rutile GeO2 in P42/mnm, As on Ge's site next to a vacancy of Ge, charge -2, spin 1/2, about C1 symmetry by r2SCAN on HSE06 geometries → net spin on all the As atoms 0.00 electrons, net spin on all the Ge atoms -0.02 electrons, net spin on all the O atoms 1.02 electrons